{"compound": "Ge₃Se₄O₂", "space_group": "No. 1", "method": "r2SCAN-L", "conduction-band effective mass [m0]": 0.40}
{"compound": "BaMg₃O₄", "space_group": "No. 65", "method": "PBEsol", "conduction-band effective mass [m0]": 0.29}